DFT results

Formula, Method, Remark, Result
isolated Cu adatom on strained Ta(110) (in-plane ε_xx = ε_yy = −1.5%), r2SCAN+rVV10, -, distance to the nearest Ta atom (at the easiest hop's saddle) 2.51 Å; height above the clean surface's outermost atom (at the easiest hop's saddle) 1.99 Å; Bader charge (at the easiest hop's saddle) -0.41 e; magnitude of its Hirshfeld spin moment (at the easiest hop's saddle) 0.00 μB
isolated W adatom on two pseudomorphic Ta layers grown on W(110), r2SCAN+rVV10, the added element's arrangement is assumed, distance to the nearest Ta atom (at its lowest site) 2.50 Å; height above the clean surface's outermost atom (at its lowest site) 1.76 Å; Bader charge (at its lowest site) -0.59 e; magnitude of its Hirshfeld spin moment (at its lowest site) 0.00 μB